Relaxed structures from a DFT study of HCO adsorbed on Ru(0001) precovered with 3.1 Me-amd per nm²

They can include metastable forms and reference structures, such as a clean host or a free molecule. Learned potentials proposed many of the starting structures, and made any amorphous part.

A slab (C21H46N10ORu100), relaxed in rev-vdW-DF2 with the first 50 atoms held:
178
Lattice="13.5531 0 0 -6.7765 11.7373 0 0 0 25" pbc="T T F"
Ru 0 1.565 6
Ru 2.711 1.565 6
Ru 5.421 1.565 6
Ru 8.132 1.565 6
Ru 10.842 1.565 6
Ru -1.355 3.912 6
Ru 1.355 3.912 6
Ru 4.066 3.912 6
Ru 6.777 3.912 6
Ru 9.487 3.912 6
Ru -2.711 6.26 6
Ru 0 6.26 6
Ru 2.711 6.26 6
Ru 5.421 6.26 6
Ru 8.132 6.26 6
Ru -4.066 8.607 6
Ru -1.355 8.607 6
Ru 1.355 8.607 6
Ru 4.066 8.607 6
Ru 6.776 8.607 6
Ru -5.421 10.955 6
Ru -2.711 10.955 6
Ru 0 10.955 6
Ru 2.711 10.955 6
Ru 5.421 10.955 6
Ru 1.355 0.782 8.138
Ru 4.066 0.782 8.138
Ru 6.777 0.782 8.138
Ru 9.487 0.782 8.138
Ru 12.198 0.782 8.138
Ru 0 3.13 8.138
Ru 2.711 3.13 8.138
Ru 5.421 3.13 8.138
Ru 8.132 3.13 8.138
Ru 10.843 3.13 8.138
Ru -1.355 5.477 8.138
Ru 1.355 5.477 8.138
Ru 4.066 5.477 8.138
Ru 6.777 5.477 8.138
Ru 9.487 5.477 8.138
Ru -2.711 7.825 8.138
Ru 0 7.825 8.138
Ru 2.711 7.825 8.138
Ru 5.421 7.825 8.138
Ru 8.132 7.825 8.138
Ru -4.066 10.172 8.138
Ru -1.355 10.172 8.138
Ru 1.355 10.172 8.138
Ru 4.066 10.172 8.138
Ru 6.777 10.172 8.138
Ru -0.006 1.573 10.268
Ru 2.71 1.555 10.268
Ru 5.419 1.558 10.271
Ru 8.131 1.559 10.268
Ru 10.848 1.576 10.291
Ru -1.349 3.899 10.269
Ru 1.356 3.917 10.272
Ru 4.069 3.908 10.265
Ru 6.77 3.898 10.263
Ru 9.485 3.91 10.276
Ru -2.728 6.264 10.259
Ru 0.01 6.265 10.266
Ru 2.713 6.266 10.271
Ru 5.405 6.271 10.254
Ru 8.149 6.262 10.27
Ru -4.067 8.594 10.259
Ru -1.357 8.611 10.272
Ru 1.361 8.609 10.279
Ru 4.06 8.608 10.284
Ru 6.776 8.612 10.277
Ru -2.703 10.941 10.285
Ru 0.003 10.95 10.277
Ru -5.427 10.953 10.273
Ru 2.711 10.951 10.278
Ru 5.418 10.969 10.285
Ru 1.38 0.776 12.317
Ru 6.787 0.794 12.303
Ru 9.491 0.784 12.3
Ru 2.745 3.145 12.303
Ru 5.392 3.139 12.307
Ru 4.063 5.447 12.309
Ru 6.751 5.442 12.274
Ru -1.316 5.516 12.292
Ru 1.363 5.482 12.309
Ru -0.026 7.796 12.318
Ru 4.079 10.199 12.314
Ru 4.104 0.771 12.445
Ru 12.207 0.837 12.412
Ru 0.036 3.134 12.383
Ru 8.113 3.114 12.392
Ru 10.785 3.172 12.368
Ru 9.514 5.427 12.36
Ru -2.696 7.796 12.367
Ru 2.707 7.827 12.408
Ru 5.453 7.813 12.363
Ru 8.066 7.805 12.446
Ru -4.082 10.144 12.383
Ru -1.332 10.169 12.395
Ru 1.39 10.17 12.408
Ru 6.765 10.181 12.397
H -4.234 11.636 13.404
C -4.044 8.55 13.771
N 10.165 4.451 14.241
N 6.588 7.693 14.229
H -1.416 5.277 14.338
H 6.637 5.54 14.273
N 12.087 1.274 14.476
N 0.11 2.972 14.47
N 8.183 3.275 14.483
N 2.605 7.965 14.5
N 6.843 9.988 14.497
N 1.723 10.115 14.489
N -1.47 10.2 14.481
H 8.175 0.435 14.569
N 4.43 0.617 14.553
H 1.807 4.184 14.582
H 3.531 6.091 14.63
H -0.367 8.418 14.609
H 3.896 11.486 14.611
H 6.492 2.074 14.721
H 0.769 0.204 14.761
H 3.917 2.626 14.785
C 9.147 3.98 15.036
C -2.333 5.167 14.967
C 6.668 6.423 14.956
O -4.045 8.481 14.994
C 6.7 8.801 15.043
C -0.746 2.191 15.134
C 11.102 0.536 15.248
C 0.984 3.851 15.237
C -1.047 9.024 15.234
C 2.191 9.053 15.157
C -2.039 11.2 15.16
C 1.356 11.304 15.249
C 7.093 2.776 15.315
H -2.648 6.181 15.265
C 3.1 6.853 15.301
C 3.854 1.686 15.358
C -6.156 11.033 15.354
H 7.612 6.354 15.519
H -1.904 8.389 15.508
H 10.277 1.194 15.574
H 2.782 1.509 15.574
H 6.418 3.592 15.637
H 0.461 4.764 15.586
H 5.809 6.258 15.629
H 0.328 11.249 15.636
H -5.176 10.707 15.744
H -1.986 4.608 15.851
H 2.294 6.361 15.878
H 3.89 7.167 16.007
H 11.527 0.043 16.143
H 1.437 3.348 16.11
H 2.037 11.51 16.089
H 7.457 2.244 16.212
H -0.497 9.294 16.153
H 6.74 11.276 16.205
H 4.389 1.835 16.314
C 9.14 4.306 16.511
C 6.754 8.631 16.539
C -0.884 2.318 16.638
C -2.341 11.007 16.633
H 9.476 5.337 16.686
C 2.259 9.062 16.671
H 7.796 8.441 16.848
H -2.637 9.967 16.818
H 8.14 4.195 16.942
H 6.139 7.79 16.88
H 11.628 2.176 16.954
H -0.551 3.297 16.998
H 3.29 9.258 17.016
H -3.161 11.654 16.963
H 9.821 3.643 17.072
H 1.961 8.088 17.08
H 6.408 9.535 17.053
H 1.606 9.82 17.113
H -0.283 1.551 17.156
H -1.463 11.229 17.265

A slab (C21H46N10ORu100), relaxed in rev-vdW-DF2 with the first 50 atoms held:
178
Lattice="13.5531 0 0 -6.7765 11.7373 0 0 0 25" pbc="T T F"
Ru 0 1.565 6
Ru 2.711 1.565 6
Ru 5.421 1.565 6
Ru 8.132 1.565 6
Ru 10.842 1.565 6
Ru -1.355 3.912 6
Ru 1.355 3.912 6
Ru 4.066 3.912 6
Ru 6.777 3.912 6
Ru 9.487 3.912 6
Ru -2.711 6.26 6
Ru 0 6.26 6
Ru 2.711 6.26 6
Ru 5.421 6.26 6
Ru 8.132 6.26 6
Ru -4.066 8.607 6
Ru -1.355 8.607 6
Ru 1.355 8.607 6
Ru 4.066 8.607 6
Ru 6.776 8.607 6
Ru -5.421 10.955 6
Ru -2.711 10.955 6
Ru 0 10.955 6
Ru 2.711 10.955 6
Ru 5.421 10.955 6
Ru 1.355 0.782 8.138
Ru 4.066 0.782 8.138
Ru 6.777 0.782 8.138
Ru 9.487 0.782 8.138
Ru 12.198 0.782 8.138
Ru 0 3.13 8.138
Ru 2.711 3.13 8.138
Ru 5.421 3.13 8.138
Ru 8.132 3.13 8.138
Ru 10.843 3.13 8.138
Ru -1.355 5.477 8.138
Ru 1.355 5.477 8.138
Ru 4.066 5.477 8.138
Ru 6.777 5.477 8.138
Ru 9.487 5.477 8.138
Ru -2.711 7.825 8.138
Ru 0 7.825 8.138
Ru 2.711 7.825 8.138
Ru 5.421 7.825 8.138
Ru 8.132 7.825 8.138
Ru -4.066 10.172 8.138
Ru -1.355 10.172 8.138
Ru 1.355 10.172 8.138
Ru 4.066 10.172 8.138
Ru 6.777 10.172 8.138
Ru -0.007 1.573 10.269
Ru 2.711 1.555 10.27
Ru 5.417 1.559 10.273
Ru 8.134 1.559 10.266
Ru 10.849 1.575 10.291
Ru -1.349 3.898 10.27
Ru 1.356 3.917 10.274
Ru 4.068 3.908 10.266
Ru 6.769 3.898 10.263
Ru 9.484 3.909 10.276
Ru -2.728 6.263 10.258
Ru 0.011 6.264 10.266
Ru 2.714 6.267 10.272
Ru 5.405 6.271 10.256
Ru 8.149 6.262 10.27
Ru -4.067 8.593 10.258
Ru -1.358 8.61 10.27
Ru 1.359 8.607 10.278
Ru 4.059 8.605 10.287
Ru 6.775 8.611 10.278
Ru -2.704 10.942 10.285
Ru -5.427 10.952 10.272
Ru 0.002 10.952 10.273
Ru 2.713 10.954 10.273
Ru 5.419 10.969 10.285
Ru 1.379 0.776 12.315
Ru 6.789 0.795 12.301
Ru 9.494 0.784 12.302
Ru 2.744 3.146 12.306
Ru 5.388 3.142 12.309
Ru 4.061 5.449 12.312
Ru 6.752 5.442 12.275
Ru -1.317 5.514 12.292
Ru 1.367 5.483 12.312
Ru -0.027 7.794 12.318
Ru 4.081 10.2 12.311
Ru 12.206 0.832 12.416
Ru 0.033 3.131 12.387
Ru 8.111 3.114 12.392
Ru 10.784 3.17 12.368
Ru 9.515 5.426 12.36
Ru -2.694 7.793 12.364
Ru 2.702 7.838 12.414
Ru 5.452 7.814 12.367
Ru 8.066 7.803 12.446
Ru -4.082 10.14 12.378
Ru -1.336 10.165 12.392
Ru 1.386 10.176 12.384
Ru 6.768 10.18 12.4
Ru 4.105 0.767 12.452
H -4.209 11.649 13.387
C -4.038 8.54 13.767
N 10.173 4.437 14.238
N 6.595 7.693 14.234
H -1.411 5.274 14.331
H 6.61 5.54 14.268
N 12.113 1.23 14.494
N 0.103 2.963 14.475
N 8.175 3.287 14.483
N 2.608 8.058 14.503
N 6.872 9.986 14.502
N -1.47 10.172 14.481
N 1.64 10.169 14.456
H 7.16 0.088 14.566
N 4.437 0.59 14.563
H 1.788 4.195 14.584
H -0.342 8.402 14.597
H 3.938 11.426 14.629
H 6.419 2.184 14.697
H 3.316 6.099 14.698
H 0.803 0.202 14.763
H 3.921 2.598 14.805
C 9.155 3.969 15.036
C -2.323 5.149 14.964
C 6.675 6.42 14.954
O -4.031 8.471 14.99
C 6.727 8.799 15.048
C -0.725 2.156 15.145
C 2.239 9.182 15.131
C 0.974 3.847 15.243
C -1.034 8.995 15.224
C -2.035 11.169 15.166
C 1.149 11.33 15.183
C 11.197 0.428 15.287
C 7.069 2.821 15.312
H -2.641 6.157 15.279
C 3.099 6.969 15.338
C -6.082 11.018 15.344
H 8.709 0.339 15.378
C 3.863 1.657 15.375
H 7.631 6.334 15.496
H -1.883 8.346 15.49
H 2.793 1.477 15.596
H 0.446 4.752 15.604
H 5.829 6.261 15.645
H 10.404 1.052 15.74
H 6.451 3.66 15.684
H -5.079 10.687 15.666
H -1.964 4.579 15.836
H 4.033 7.234 15.867
H 1.44 3.342 16.107
H 2.352 6.658 16.094
H -0.487 9.261 16.146
H 0.669 11.065 16.141
H 4.921 11.61 16.102
H 7.413 2.226 16.178
H 6.872 11.24 16.242
H 4.402 1.803 16.329
C 9.177 4.263 16.517
C 6.805 8.628 16.544
C 2.517 9.322 16.613
C -2.325 10.977 16.64
C -0.825 2.267 16.654
H 9.486 5.301 16.706
H 7.856 8.469 16.838
H 3.528 8.96 16.847
H -2.591 9.932 16.836
H 6.22 7.771 16.894
H 2.45 10.363 16.945
H 11.721 2.021 17.01
H -0.578 3.275 17.005
H 9.897 3.612 17.041
H 8.194 4.111 16.974
H -3.161 11.604 16.969
H -0.128 1.567 17.146
H 6.44 9.523 17.062
H 1.813 8.724 17.215
H -1.451 11.232 17.265

A slab (C21H46N10ORu100), relaxed in rev-vdW-DF2 with the first 50 atoms held:
178
Lattice="13.5531 0 0 -6.7765 11.7373 0 0 0 25" pbc="T T F"
Ru 0 1.565 6
Ru 2.711 1.565 6
Ru 5.421 1.565 6
Ru 8.132 1.565 6
Ru 10.842 1.565 6
Ru -1.355 3.912 6
Ru 1.355 3.912 6
Ru 4.066 3.912 6
Ru 6.777 3.912 6
Ru 9.487 3.912 6
Ru -2.711 6.26 6
Ru 0 6.26 6
Ru 2.711 6.26 6
Ru 5.421 6.26 6
Ru 8.132 6.26 6
Ru -4.066 8.607 6
Ru -1.355 8.607 6
Ru 1.355 8.607 6
Ru 4.066 8.607 6
Ru 6.776 8.607 6
Ru -5.421 10.955 6
Ru -2.711 10.955 6
Ru 0 10.955 6
Ru 2.711 10.955 6
Ru 5.421 10.955 6
Ru 1.355 0.782 8.138
Ru 4.066 0.782 8.138
Ru 6.777 0.782 8.138
Ru 9.487 0.782 8.138
Ru 12.198 0.782 8.138
Ru 0 3.13 8.138
Ru 2.711 3.13 8.138
Ru 5.421 3.13 8.138
Ru 8.132 3.13 8.138
Ru 10.843 3.13 8.138
Ru -1.355 5.477 8.138
Ru 1.355 5.477 8.138
Ru 4.066 5.477 8.138
Ru 6.777 5.477 8.138
Ru 9.487 5.477 8.138
Ru -2.711 7.825 8.138
Ru 0 7.825 8.138
Ru 2.711 7.825 8.138
Ru 5.421 7.825 8.138
Ru 8.132 7.825 8.138
Ru -4.066 10.172 8.138
Ru -1.355 10.172 8.138
Ru 1.355 10.172 8.138
Ru 4.066 10.172 8.138
Ru 6.777 10.172 8.138
Ru 9.474 3.913 10.243
Ru 10.861 1.542 10.283
Ru 0 1.553 10.299
Ru 2.708 1.565 10.271
Ru 5.409 1.562 10.276
Ru 8.132 1.561 10.277
Ru -1.36 3.919 10.268
Ru 1.362 3.921 10.268
Ru 4.076 3.919 10.254
Ru 6.794 3.898 10.278
Ru -2.721 6.251 10.282
Ru -0.001 6.266 10.267
Ru 2.7 6.255 10.284
Ru 5.422 6.266 10.278
Ru 8.138 6.251 10.26
Ru -4.066 8.591 10.283
Ru -1.36 8.615 10.277
Ru 1.366 8.614 10.257
Ru 4.066 8.604 10.29
Ru 6.776 8.6 10.27
Ru -0.004 10.95 10.255
Ru -5.424 10.967 10.261
Ru -2.696 10.958 10.26
Ru 2.716 10.964 10.279
Ru 5.417 10.956 10.286
Ru 0 3.103 12.288
Ru 5.426 3.127 12.298
Ru 10.879 3.149 12.287
Ru 4.067 5.495 12.311
Ru 2.718 7.799 12.322
Ru -4.056 10.147 12.288
Ru -1.367 10.186 12.303
Ru 1.348 10.183 12.294
Ru 6.811 10.182 12.285
Ru 1.417 0.796 12.377
Ru 4.014 0.781 12.369
Ru 6.771 0.773 12.389
Ru 9.449 0.82 12.354
Ru 8.169 3.091 12.36
Ru 2.759 3.159 12.372
Ru 6.756 5.433 12.371
Ru -1.295 5.471 12.352
Ru 1.306 5.508 12.372
Ru 9.533 5.501 12.442
Ru 5.459 7.812 12.378
Ru 8.067 7.835 12.361
Ru -2.722 7.85 12.367
Ru 0.023 7.865 12.367
Ru 4.037 10.161 12.386
Ru 12.2 0.729 12.451
N 8.931 2.004 14.229
N -0.085 5.466 14.234
C 9.87 6.236 14.232
N 6.771 7.804 14.248
N 2.743 0.794 14.294
H 10.904 2.837 14.257
N 2.931 3.101 14.447
H 0.209 3.382 14.353
H 6.754 9.935 14.361
H -3.955 10.408 14.41
N 6.941 0.861 14.481
N 6.665 5.506 14.461
O -3.043 7.318 14.466
N -0.074 7.764 14.45
H 2.778 8.493 14.531
N 3.939 10.248 14.476
N 12.138 0.351 14.558
H 6.234 3.476 14.652
H 3.965 4.904 14.665
H 0.191 9.806 14.693
H -1.557 11.482 14.732
H 0.315 1.461 14.824
C 10.031 2.655 14.934
C 7.967 1.46 15.042
C -0.166 4.218 14.982
C -0.254 6.592 15.007
C 6.782 6.679 15.038
C 6.88 9.043 15.013
C 2.792 1.94 15.056
C -4.109 11.292 15.07
C 3.198 4.314 15.207
H 9.481 5.731 15.163
C -0.27 8.967 15.237
C 3.203 9.241 15.227
C 4.572 11.192 15.172
C 5.88 0.372 15.341
H -1.195 3.977 15.289
C 6.608 4.307 15.277
H 2.311 4.964 15.265
H -1.349 9.182 15.35
C -0.504 1.071 15.436
H 9.746 3.629 15.368
H 7.869 9.137 15.49
H -5.091 11.164 15.549
H 7.612 4.027 15.637
H 5.281 1.213 15.735
H 10.463 2.009 15.714
H 6.093 9.125 15.78
H 2.353 9.666 15.792
H -3.326 11.22 15.845
H 0.479 4.21 15.88
H 3.854 8.689 15.934
H -0.979 1.922 15.963
H 5.936 4.416 16.146
H -0.071 0.414 16.211
H 3.582 4.115 16.22
H 0.196 8.903 16.237
H -0.522 11.516 16.194
C -0.67 6.45 16.45
C 8.04 1.555 16.55
C 6.946 6.817 16.533
C 2.661 1.879 16.564
H -1.419 5.653 16.554
C 4.427 11.229 16.683
H -1.118 7.373 16.826
H 7.777 7.497 16.766
H 2.124 0.982 16.888
H 8.809 2.248 16.902
H 2.11 2.752 16.937
H 8.251 0.565 16.99
H 7.074 1.885 16.959
H 7.158 5.856 17.009
H 6.039 7.239 17
H 3.429 10.893 16.988
H 11.36 0.5 17.084
H 3.645 1.869 17.064
H 0.185 6.185 17.096
H 5.155 10.564 17.18

A slab (C21H46N10ORu100), relaxed in rev-vdW-DF2 with the first 50 atoms held:
178
Lattice="13.5531 0 0 -6.7765 11.7373 0 0 0 25" pbc="T T F"
Ru 0 1.565 6
Ru 2.711 1.565 6
Ru 5.421 1.565 6
Ru 8.132 1.565 6
Ru 10.842 1.565 6
Ru -1.355 3.912 6
Ru 1.355 3.912 6
Ru 4.066 3.912 6
Ru 6.777 3.912 6
Ru 9.487 3.912 6
Ru -2.711 6.26 6
Ru 0 6.26 6
Ru 2.711 6.26 6
Ru 5.421 6.26 6
Ru 8.132 6.26 6
Ru -4.066 8.607 6
Ru -1.355 8.607 6
Ru 1.355 8.607 6
Ru 4.066 8.607 6
Ru 6.776 8.607 6
Ru -5.421 10.955 6
Ru -2.711 10.955 6
Ru 0 10.955 6
Ru 2.711 10.955 6
Ru 5.421 10.955 6
Ru 1.355 0.782 8.138
Ru 4.066 0.782 8.138
Ru 6.777 0.782 8.138
Ru 9.487 0.782 8.138
Ru 12.198 0.782 8.138
Ru 0 3.13 8.138
Ru 2.711 3.13 8.138
Ru 5.421 3.13 8.138
Ru 8.132 3.13 8.138
Ru 10.843 3.13 8.138
Ru -1.355 5.477 8.138
Ru 1.355 5.477 8.138
Ru 4.066 5.477 8.138
Ru 6.777 5.477 8.138
Ru 9.487 5.477 8.138
Ru -2.711 7.825 8.138
Ru 0 7.825 8.138
Ru 2.711 7.825 8.138
Ru 5.421 7.825 8.138
Ru 8.132 7.825 8.138
Ru -4.066 10.172 8.138
Ru -1.355 10.172 8.138
Ru 1.355 10.172 8.138
Ru 4.066 10.172 8.138
Ru 6.777 10.172 8.138
Ru 10.854 1.558 10.248
Ru 1.367 8.614 10.243
Ru -0.024 1.568 10.266
Ru 2.721 1.575 10.27
Ru 5.426 1.567 10.266
Ru 8.131 1.566 10.271
Ru -1.358 3.898 10.26
Ru 1.346 3.913 10.277
Ru 4.059 3.91 10.301
Ru 6.764 3.898 10.295
Ru 9.481 3.912 10.267
Ru -2.709 6.264 10.277
Ru 0 6.261 10.258
Ru 2.718 6.262 10.271
Ru 5.424 6.252 10.284
Ru 8.121 6.26 10.261
Ru -4.056 8.61 10.27
Ru -1.354 8.616 10.279
Ru 4.073 8.612 10.275
Ru 6.774 8.614 10.27
Ru -5.423 10.945 10.278
Ru -2.707 10.949 10.28
Ru 5.422 10.945 10.283
Ru -0.007 10.955 10.283
Ru 2.713 10.95 10.274
Ru 1.363 0.763 12.285
Ru 4.073 0.76 12.31
Ru 6.79 0.771 12.313
Ru 9.497 0.784 12.31
Ru 12.174 0.789 12.317
Ru 9.48 5.51 12.294
Ru 0.034 7.825 12.309
Ru 2.691 7.842 12.304
Ru 5.423 7.815 12.303
Ru 8.147 7.834 12.292
Ru -4.08 10.191 12.318
Ru 1.363 10.171 12.309
Ru 2.635 3.127 12.369
Ru 5.359 3.126 12.41
Ru 8.139 3.119 12.395
Ru 10.82 3.1 12.367
Ru -1.359 5.461 12.368
Ru 1.347 5.512 12.389
Ru 4.077 5.495 12.393
Ru 6.837 5.465 12.372
Ru -2.721 7.848 12.434
Ru -1.354 10.177 12.427
Ru 4.081 10.171 12.417
Ru 6.777 10.168 12.409
Ru 0.018 3.116 12.476
H -1.204 6.931 13.36
C -1.529 3.967 13.799
N 1.429 3.088 14.249
H 1.64 0.96 14.296
N 7.295 5.439 14.432
N 4.952 3.242 14.467
N 8.203 3.306 14.485
N 1.151 5.382 14.492
N 4.191 5.435 14.473
N -2.756 8.092 14.547
N -1.302 9.911 14.525
N 4.305 10.169 14.508
N 6.636 10.208 14.506
H 4.866 1.161 14.617
H 8.88 1.337 14.642
H 9.768 6.28 14.624
H 3.141 7.236 14.632
H 6.147 7.171 14.596
H -4.838 9.957 14.637
H 0.727 7.425 14.7
H 7.879 7.456 14.709
H 2.256 9.812 14.651
H 0.158 11.404 14.66
C 1.439 1.819 14.981
O -1.62 3.926 15.015
C 7.077 6.747 15.008
C 1.243 4.199 15.053
C 4.634 4.359 15.129
C 7.908 4.452 15.107
C 5.146 2.029 15.243
C -2.006 8.987 15.194
C 5.468 10.246 15.165
C 8.857 2.253 15.258
C 0.641 6.495 15.288
C 3.757 6.575 15.267
C -3.274 6.968 15.316
C 3.084 10.13 15.305
C -5.695 10.15 15.305
C -0.411 10.741 15.33
H 0.476 1.621 15.484
H 6.202 1.887 15.532
H 9.9 2.512 15.515
H -0.423 6.33 15.525
H 4.59 7.191 15.648
H 2.269 1.76 15.709
H 2.82 11.121 15.72
H -2.473 6.382 15.8
H -5.486 11.093 15.843
H 0.319 10.131 15.894
H 7.834 9.334 16.05
H 3.149 6.27 16.132
H 6.998 6.764 16.111
H -4.003 7.277 16.085
H 3.145 9.405 16.139
H -0.954 11.372 16.055
H 4.517 1.99 16.151
H 8.308 2.006 16.187
H 1.193 6.648 16.231
C 1.043 4.003 16.533
C 4.786 4.419 16.636
H 9.414 4.465 16.635
C 8.322 4.593 16.556
H 0.016 3.64 16.704
C -1.916 8.959 16.706
C 5.456 10.379 16.674
H 1.737 3.262 16.946
H 5.134 5.414 16.944
H 5.514 3.684 16.993
H 8.058 5.56 16.991
H -0.928 8.593 17.035
H 6.377 10.839 17.047
H 4.613 10.998 17.005
H 1.166 4.937 17.09
H -2.037 9.969 17.121
H 7.863 3.808 17.174
H 3.834 4.233 17.16
H -2.676 8.315 17.156
H 5.353 9.394 17.163
